Computed values

gallium arsenide [F4̄3m, cubic], carbon at a substitutional gallium site at the extrinsic stacking fault on the (111) plane, q = +1 | r2SCAN (VASP) (remark: not checked against measurements; uncertain by about 0.005 eV from the potential step across the fault) | dopant segregation energy at the site closest to the fault plane, taken from the side of the polar fault with the lower dopant energy, negative values meaning segregation is favored: -0.013 eV | dopant segregation energy at the most favorable site near the fault, taken from the side of the polar fault with the lower dopant energy, negative values meaning segregation is favored: -0.032 eV
one As atom filling a single Nb vacancy 0.7 Å beneath the Si-terminated (101̄2) facet of NbSi₂, structural relaxation displaces arsenic from the site | rev-vdW-DF2 (remark: this method missed its lab check on pure metals; reference state: metastable, as a structure with a displaced host atom lies lower) | segregation energy E_seg with respect to the same type of site at a depth of 4.1 Å (negative if this site is favoured): -2.57 eV